DFT results

crystal  case  functional  remark  Zn 2p chemical shift in binding energy, referenced to the average of all Zn sites in the defect-free film [eV]
amorphous In-Zn oxide (In:Zn = 1:5)  Zn atom (with a share of the trapped electrons; neighbours O at 1.90 and 2.08 Å; nearest metal Zn at 2.73 Å; 2.59 Å from the defect) at an O vacancy holding one H (charge -1; as H on metal; the missing O was bonded to 4 Zn; nearest metals Zn at 1.8 Å, Zn at 1.9 Å, Zn at 2.4 Å, Zn at 2.6 Å and Zn at 3.2 Å)  r2SCAN ΔSCF  not checked against measurements; a learned potential made the glass; it may ionize in a larger cell; metals trap two of the electrons, and in HSE06 such forms are almost never as stable as charge +1; without the cell's charged background, about 0.2 eV higher per unit of positive charge  -0.15